Computed values

- Hf2MoPd (space group Fm-3m): OFR2 theoretical electronic band gap 0.0 eV